Calculated properties

At the RPBE at r²SCAN's lattice level, F at an interstitial site in baddeleyite-type hafnium dioxide (C1 geometry, q = -1) shows a bond length F-Hf (the shortest at the defect) of 2.157 Å. At the r²SCAN+rVV10 level, an F atom (bonded to Hf, and to W of the surface; one of 3 alike) of intact adsorbed HfF4 on bare W(110) surface (coverage 0.88 × 10¹⁴ cm⁻²) shows a bond length F-Hf of 2.05 Å, a bond length F-W (to the surface) of 2.16 Å and a height above the adsorbate-free surface's top heavy atom of 2.3 Å. According to HSE06 at r²SCAN's lattice, F on O's site next to a vacancy of O in HfSiO4 in I41/amd (charge -2, Cs symmetry) has a bond length F-Hf (the shortest at the defect) of 2.069 Å. At the r²SCAN+rVV10 level, an F atom (bonded to Hf; one of 2 alike) of intact adsorbed HfF4 on bare Cu(111) surface (coverage 1.14 × 10¹⁴ cm⁻²) shows a bond length F-Hf of 1.88 Å and a height above the adsorbate-free surface's top heavy atom of 3.7 Å. According to r²SCAN+rVV10, an F atom (bonded to Hf, and to Ti of the surface; one of 4 alike) of intact adsorbed HfF4 on bare TiN(100) (coverage 0.86 per nm²) has a bond length F-Hf of 2.01 Å, a bond length F-Ti (to the surface) of 2.22 Å and a height above the adsorbate-free surface's top heavy atom of 2.1 Å.